According to DFT-r2SCAN, Sm₃Ru₄Ge₁₃ (No. 223) has a NN Ru–Ge separation of 2.48 Å, a d_NN(Ge–Ge) of 2.65 Å and a NN Sm–Ru separation of 3.20 Å.

According to DFT-HSE06, Ag2P3 (C2/m) has a calculated lowest direct bandgap of 1.55 eV and a calculated band gap including spin-orbit coupling of 1.01 eV.

According to r²SCAN+rVV10, K₂Cd₃Br₈ (No. 12) has an average QTAIM atomic volume of K of 21.7 Å^3, an average QTAIM atomic volume of Cd of 17.1 Å^3 and an average QTAIM atomic volume of Br of 38.6 Å^3.

At the DFT-r2SCAN level, BaPt₂Ge (No. 59) shows a formation enthalpy of -0.79 eV per atom.

At the r²SCAN+rVV10 level, K₂SrPbBr₆ (No. 14) shows a bromine 4p band centre (filled states only, valence band top at zero) of -1.28 eV.

At the DFT-r2SCAN level, NaSrFeH6 (F-43m) shows a conduction-band density-of-states effective mass of 5.1 m_0, an electron effective density of states (Nc) at room temperature of 2.9e+20 cm⁻³, an energy distance to the next-lowest conduction band with the same spin orientation of 1.13 eV, a DOS effective mass m*_DOS (holes) of 38 m_0, a valence-band effective DOS at room temperature of 5.9e+21 cm⁻³ and a splitting between the top valence band and the next same-spin band of 0.00 eV.

According to DFT-r2SCAN, TiCoIrPt (No. 47) has an interband ε_2 at 3 eV of 34 and an interband ε_2 at 5 eV of 7.7.

According to DFT-r2SCAN, Ba₂Au₃GaSn₄ (No. 115) has an average QTAIM atomic volume of Ba of 27.3 Å^3, an average QTAIM atomic volume of Au of 28.5 Å^3, an average QTAIM atomic volume of Ga of 21.8 Å^3 and an average QTAIM atomic volume of Sn of 25.5 Å^3.

At the DFT-r2SCAN level, CaS₂O₇ (No. 2) shows a conduction-band density-of-states effective mass of 0.68 m_0, an electron effective density of states (Nc) at room temperature of 1.4e+19 cm⁻³, an energy of the next conduction band above the lowest one of 0.82 eV, a m_h* of 27 m_0, a DOS effective mass m*_DOS (holes) of 17 m_0 and a valence-band effective DOS at room temperature of 1.7e+21 cm⁻³.

At the DFT-r2SCAN level, SrMgRu2Ge2 (P4mm) shows a maximum ρλ over the transport axes of 108 ×10⁻¹⁶ Ω m².

At the DFT-r2SCAN level, AuGe₂ (No. 58) shows a rigidity modulus of 24.2 GPa, a Young's modulus of 66.3 GPa, a Poisson's ratio ν of 0.37, a D_calc of 9.53 g/cc, a bulk modulus of 72.3 GPa and a Ranganathan–Ostoja-Starzewski anisotropy index of 30.

At the DFT-r2SCAN level, Ti₈SnBi₂ (No. 12) shows a 3d orbital population per Ti atom (occupied states) of 3.0, a normalized first moment of the occupied Ti 3d projected density of states about E_F of -1.29 eV, a 5s orbital population per Sn atom (occupied states) of 1.4, a normalized first moment of the occupied Sn 5s projected density of states about E_F of -8.25 eV, a 5p orbital population per Sn atom (occupied states) of 3.2 and a normalized first moment of the occupied Sn 5p projected density of states about E_F of -3.10 eV.

At the DFT-r2SCAN level, ScAg₈ (No. 139) shows an electric field gradient (EFG) V_zz at scandium nuclei of -1.80 ×10²¹ V/m², a (V_xx − V_yy)/V_zz at the Sc site of 0.00, a size of the Sc NMR quadrupolar coupling C_Q of 9.56 MHz and a highest NQR transition frequency for Sc of 2.05 MHz.

According to r²SCAN+rVV10, CH₃LiO₃ (No. 33) has a calculated lowest direct bandgap of 5.88 eV.

According to r²SCAN shifted to the HSE06 gap, marcasite-type OsP₂ has a calculated onset–gap separation (E_onset − E_gap) of 0.40 eV, a direct-transition absorption onset at α = 10 × 10⁴ cm⁻¹ of 2.31 eV, a linear absorption coefficient (direct transitions, 589 nm) of 8.0 per μm and an ideal PCE at 0.5 μm absorber thickness (direct transitions only) of 19.4 %.

According to r²SCAN+rVV10, K₂NaBiBr₆ (No. 14) has an average QTAIM atomic volume of K of 21.9 Å^3, an average QTAIM atomic volume of Na of 9.5 Å^3, an average QTAIM atomic volume of Bi of 21.7 Å^3 and an average QTAIM atomic volume of Br of 41.8 Å^3.